Compound, Symmetry, Case, Method, "avg. 1NN radial relaxation around the defect (+ outward, − inward) [Å]", Maximum atomic displacement in the host lattice [Å]
Ta3Nb3W2C4, P3m1, "neutral C vacancy (V_C) (next to 6 Ta), supercell of 48 atoms", r²SCAN, 0.022, 0.029
Mg7In, Fm-3m, "neutral In vacancy (V_In), supercell of 64 atoms", r²SCAN, 0.009, 0.016
Pt2Pd7, P-31m, "neutral Pd vacancy (V_Pd) (next to 10 Pd and 2 Pt), supercell of 27 atoms", r²SCAN, -0.045, 0.053
BiCoO3, Pnma, "neutral Bi on the Co site (Bi_Co), supercell of 40 atoms", GGA-PBEsol, 0.210, 0.237
ZrCrB, P4/nmm, "neutral Zr vacancy (V_Zr), supercell of 24 atoms", r²SCAN, 0.053, 0.100
ZnSiO3, R32, "neutral Si vacancy, 40-atom cell", r²SCAN, 0.264, 0.329
CrTi2ZrN4, P4/mmm, "neutral Zr vacancy (V_Zr), supercell of 32 atoms", r²SCAN, -0.010, 0.142
Ca5InGa2, Fmmm, "neutral In on the Ca site (In_Ca) (14-fold site), supercell of 32 atoms", r²SCAN, -0.056, 0.172
Ca9In4N, P-1, "neutral Ca vacancy (V_Ca) (11-fold site), supercell of 28 atoms", r²SCAN, 0.130, 0.722
Cd2Zn3S3Se2, Imm2, "neutral Cd vacancy (V_Cd) (next to 4 S), supercell of 30 atoms", GGA-PBEsol, -0.108, 0.122
MgLa2Zn3Al4, P-4m2, "neutral Zn vacancy (V_Zn) (4-fold site), supercell of 30 atoms", r²SCAN, 0.026, 0.044
Sc2TiZnN, P4/mmm, "neutral Sc vacancy, 30-atom cell", r²SCAN, 0.022, 0.173
SrCuBiS3, Cmcm, "neutral Bi vacancy, 36-atom cell", r²SCAN, 0.036, 0.332
NbRh2Al, P4/mmm, "neutral Al vacancy (V_Al), supercell of 32 atoms", r²SCAN, -0.014, 0.056
CuIrGeS4, Imma, "neutral Cu vacancy, 28-atom cell", r²SCAN, 0.001, 0.079
Al8PAs5Sb2, Pm, "neutral Al vacancy (V_Al) (site 8 of 8), supercell of 48 atoms", r²SCAN, -0.032, 0.125
Zr6AgIn, Pm-3, "neutral In vacancy (V_In), supercell of 32 atoms", r²SCAN, -0.004, 0.004
Sr2TiPbO6, P21/c, "neutral Pb vacancy (V_Pb), supercell of 40 atoms", r²SCAN, 0.038, 0.626
Na2ZnO2, P21/c, "neutral Na vacancy (V_Na) (site 2 of 2), supercell of 40 atoms", r²SCAN, 0.149, 0.426
Ta2O5, Pbam, "neutral O vacancy (V_O) (site 1 of 3), supercell of 28 atoms", r²SCAN, -0.011, 0.218
HfTaNbC3, P4mm, "neutral Hf vacancy (V_Hf) (site 1 of 2), supercell of 48 atoms", r²SCAN, 0.056, 0.115
Fe6ZnInN2, Fm-3m, "neutral In vacancy (V_In), supercell of 40 atoms", GGA-PBEsol, -0.092, 0.092
Ga4Al2PAs5, P1, "neutral Al vacancy (V_Al) (site 1 of 2), supercell of 24 atoms", r²SCAN, -0.064, 0.128
Zn6S3Se2Te, P3m1, "neutral S vacancy (site 3 of 3), 36-atom cell", r²SCAN, -0.189, 0.661